Calculated properties

At the PBEsol level, the (1 1 0) L-Mg₂NF surface (8.9 Å slab) shows an ionization potential of 4.1 eV.
At the PBEsol level, Ga₂AlP₂Sb (Imm2) shows a lowest zone-centre optic mode frequency (negative when imaginary) of 68.35 1/cm.
According to r2SCAN, VAu (P2₁/m) has a computed Eg of 0.0 eV.
At the r2SCAN level, Hg₇ZnAsTe₇ (Cm) (pair in the far arrangement) (remark: doubtful: the reference from which the result counts may be unsound) shows a pairwise interaction energy ΔE_int (positive = repulsive) of 0.004 eV.
According to r2SCAN+rVV10, a Li atom occupying a Cu lattice site (LiCu) (next to 8 Cu and 4 Ni) in NiCu₃ (P4/mmm) (1 of 24 replaced) has a DOS within ~0.4 eV of EF of 0.694 states/eV per atom.
According to PBEsol, a (100) film of Fe7Ni3 (about 13 Å thick ({110} on the underlying cubic axes), with Mn for the outermost Fe) has a magnetization M of 2.0 μB/atom.
At the GFN1-xTB (tight binding) level, a neutral C antisite on the Ge site (CGe) (site 1 of 4) in Ge₂Si₃C₂ (Cm) (cell size N_atoms = 42) shows a DOS within ~0.4 eV of EF of 0.135 states/eV per atom.
According to SevenNet-l3i5 (machine-learned potential), a Ge atom occupying a C lattice site (GeC) (site 1 of 2) in Si₆C (R3m) (1 of 8 replaced) has a substitution energy of -1.3 eV.